According to r2SCAN, orthorhombic Sr2ScNbO6 (space group Amm2) has a computed energy gap of 1.77 eV.
At the PBE+D3 level, InGa3Sb3As (space group Amm2) shows a computed energy gap of 0.00 eV.
At the LDA level, monoclinic InAl5PAs5 (space group Cm) shows a computed energy gap of 1.14 eV.
At the PBEsol+D3 level, rutile MgF2 (space group P42/mnm) (-0.8% uniaxial strain along [110]) shows a computed energy gap of 6.99 eV. In the lab, unstrained MgF2 (P42/mnm) shows a band gap of 12.2 eV.
At the HSE06@PBE level, Sn2GeSiO8 (space group Cmm2) (-3.6% biaxial strain in the (010) plane) shows a computed energy gap of 4.11 eV.
At the HSE06@PBE level, tetragonal LaGe2TaO8 (space group I-4m2) shows a computed energy gap of 4.83 eV.
At the r²SCAN+D3(BJ) level, Hf2S2SeTe (space group P3m1) shows a computed energy gap of 0.00 eV.
At the RPBE+D3 level, trigonal In2SeS (space group P3m1) (pressure: 4.5 GPa) shows a computed energy gap of 0.82 eV.
According to PBE, tetragonal La2RuAlO6 (space group P4/mmm) (pressure: 6 GPa) has a computed energy gap of 0.00 eV.
At the r2SCAN level, Heusler TiFe2Sn (ε_biax = -2.4% in the (001) plane, all other strains zero) shows a computed energy gap of 0.28 eV.
According to HSE06, monoclinic ScAlNb2O8 (space group Cm) has a computed energy gap of 4.83 eV.
According to PBEsol0, rhombohedral PbTiO3 (space group R3m) ([0001] axis strained uniaxially by -2%) has a computed energy gap of 3.89 eV.